{"formula": "wurtzite GaN", "sg": "P63mc", "case": "B on Ga's site next to interstitial N, charge 0, Cs symmetry, local vibrational mode: the 10th highest of 10, in a phonon gap", "xc": "r²SCAN", "remark": "its lab check passed, but had no case like this", "harmonic ¹⁴N → ¹⁵N isotope shift for the defect N atom [cm-1]": -2.5, "¹¹B→¹⁰B isotope shift of the harmonic frequency for the defect's B atom [cm-1]": 1.3}